ωB97M(2) with measured sublimation enthalpies gives the reaction Rh(MeCp)(chd)(g) + 3/2 O3(g) → Rh(s) + cyclo[C(CH2)CHCHCHCH](g) + C6H6(g) + 3/2 O2(g) + 3/2 H2O(g) (chd: 1,3-cyclohexadiene) (remark: the same calculation in ωB97M-V missed its lab check) an enthalpy of reaction at 298 K of -5.09 eV.
rev-vdW-DF2 predicts that atomic H adsorbed on Al-terminated γ-TiAl(110) precovered with 6.6 H per nm² (1.37 nm² cell) (remark: the layer has a lower arrangement that the search missed) has a q_ads (Bader) of -0.82 e, a Δφ on adsorption of -0.05 eV and a largest harmonic frequency of the adsorbed species of 1194 1/cm.
HSE gives Y on La's site next to Y on La's site in hexagonal La2O3 (P-3m1) (in its lowest form at each charge) (remark: not checked against measurements) a relaxation volume in charge state +1 with the Fermi level at the valence band maximum of -10.0 Å^3 and a charge-state +1 relaxation volume, Fermi level pinned to the conduction band edge of -9.1 Å^3.
r2SCAN on HSE06 geometries gives C on Si's site next to Ti on Si's site in 4H-SiC (P63mc) (4H polytype, charge -1, spin 1/2, on the quasi-cubic site of Si and the quasi-cubic site of Si, about C1 symmetry, nucleus: Si with 4 C at 1.84 to 1.90 Å, 3.17 Å from the atom with the most spin) (remark: the isotropic part lacks core polarization) an A_iso(²⁹Si) of -29.8 MHz and an anisotropic part b of the silicon-29 hyperfine interaction (where A∥ = a + 2b) of -1.21 MHz.
rev-vdW-DF2 on r2SCAN+rVV10 geometries gives the reaction Ga-O + CH3OH → Ga-OCH3 + H-O of one molecule with one Ga-O bond in amorphous InGaZnO4 (at the bond with the lowest transition state found) (remark: barely checked against measurements; a learned potential made the glass; probably about 0.2 eV too low, to judge by coupled cluster on molecules; the search is unsure in glasses with a metal; the molecule may have easier ways to react; includes the molecule's move from another atom, where it may react more easily) an energy barrier relative to the most stable pre-reaction complex at the bond of 0.15 eV.
harmonic transition-state theory on rev-vdW-DF2 gives the reaction IrF6* → IrF5* + F* on Al/Ir-terminated IrAl(110) precovered with 3.9 C2H5 per nm² (1.02 nm² cell) (remark: this method missed its lab check on clean surfaces' barriers; may be too fast, as any rise to the separated fragments isn't counted) a decadic logarithm of the forward rate coefficient in s⁻¹ at 200 °C of 12.4, a decadic logarithm of the forward rate coefficient in s⁻¹ at 300 °C of 12.4, a decadic logarithm of the forward rate coefficient in s⁻¹ at 400 °C of 12.5 and a common logarithm of the reaction probability per surface collision from the gas phase at 300 °C, layer blocking not included of 0.0.
r2SCAN+rVV10 gives the band of the antisymmetric Si-C stretch of CH3 bonded to Si (mixed with the rock of CH3 bonded to Si; one mode per cell) at the reacting site before the step O-SiMe3* + GaMe3 → O-GaMe2* + SiMe4 (earlier: SiMe3(NMe2) binds at O-H and loses NMe2 as HNMe2) on α-cristobalite SiO2(101) with 4.9 single silanols per nm² (1.6 nm² cell) (remark: less sure, as it couples to atoms that were held) a relative weight of the specified vibration in the band of 43 %.
RPBE//rev-vdW-DF2 gives HCOOH* → COOH* + H* on ethylbenzene-precovered Ru(101̄5) (1.8 molecules/nm²) (1.69 nm² cell, PhEt: ethylbenzene) (remark: the clean surface was searched harder than the layer; the saddle is mainly another motion than the bond's breaking; the clean surface's cell may differ in width; the clean surface's value is doubtful; the top lies below the separated reactants or products) a ΔE_TS relative to the clean surface (gas-phase reference for both) of -0.13 eV.
DD-PBE0 on HSE06 geometries gives lithium replacing gallium next to aluminum replacing gallium in monoclinic Ga₂O₃ (charge -1, spin 1/2, on the Ga site with 4 O at a mean 1.84 Å and the Ga site with 6 O at a mean 2.00 Å, about C1 symmetry, nucleus: Ga with 4 O at 1.83 to 1.86 Å, 4.27 Å from the atom with the most spin) (remark: the isotropic part lacks core polarization) an isotropic hf interaction constant a of ⁶⁹Ga of -3.51 MHz and a ⁶⁹Ga anisotropic hyperfine parameter b (A∥ = a + 2b) of 0.23 MHz.
RPBE//rev-vdW-DF2 predicts that CCHCC* → CHCC* + C* on Al/Cu-terminated θ-CuAl₂(101) (remark: not checked against measurements; the surface itself rearranges) has a reaction energy with each species adsorbed separately of -0.11 eV.
GGA-PBEsol gives Pca2₁ ZrO₂ with La on 3.12% and V on 3.12% of the cation sites (stress-free, one quasi-random Zr30LaVO64 cell, single domain, axis 1 the long one and 3 along the polarization as counted from fluorite) (remark: not checked against measurements) a piezoelectric tensor component d33 of -2.9 pm/V, a piezoelectric tensor component d31 of -5.9 pm/V, a piezoelectric tensor component d32 of -2.9 pm/V, a piezoelectric tensor component d15 of -6.1 pm/V, a piezoelectric tensor component d24 of 11.4 pm/V and an effective piezoelectric coefficient d33,f of a clamped film along c of -5.45 pm/V.
PBEsol at r2SCAN's lattice predicts that yttrium replacing zirconium next to carbon replacing oxygen in m-ZrO₂ (charge +3, at a 3-fold site of O, C1 symmetry) has an interatomic distance d_C–O from the defect C, averaged over 2 adjacent O atoms of 1.316 Å.
r2SCAN+rVV10 gives a shorted capacitor of wurtzite AlN (0001) between Pt(111) electrodes (8 cation planes thick, fcc Pt strained to fit the film, abrupt single-domain model, with 1/3 H added for each outermost cation at its top interface, polarized toward the top interface) (remark: not checked against measurements; an electrode reconstructed; an electrode reconstructed in the reference capacitor; includes any change in the interface's reconstruction) an energy of H addition to the stoichiometric interface, relative to H₂ at 0 K, uncorrected of 0.22 eV per H added.
DD-PBE0 on HSE06 geometries gives rhenium replacing aluminum in alpha-Al₂O₃ (charge +2, spin 1, about C1 symmetry, nucleus: Al with 6 O at 1.81 to 2.05 Å, 2.9 Å from the atom with the most spin) (remark: the isotropic part lacks core polarization) an a_iso(²⁷Al) of 8.24 MHz and a ²⁷Al dipolar hyperfine coupling b (A_∥ = a_iso + 2b) of 0.95 MHz.
PBE0-D3(BJ)//ωB97X-D3(BJ) gives the pre-reaction complex of the gas-phase ligand exchange Ga(C₂H₅)(CH₃)₂ + Al(CH₃)₃ → Ga(CH₃)₃ + Al(C₂H₅)(CH₃)₂ (singlet) (remark: not checked against measurements) a 298 K enthalpy referenced to the isolated reactants of -67.2 kJ/mol.
r²SCAN predicts that the Si_2Ge≡Ge• dangling bond with added F, near the SiO₂/relaxed Si₀.₇₅Ge₀.₂₅(001) interface (1.4 Å into the Si0.75Ge0.25 from interface 1) (remark: one site in one model; shallow levels aren't counted; a lower structure may be missing) has a stable charge state q for E_F anywhere in the Si₀.₇₅Ge₀.₂₅ band gap of 0.00 e.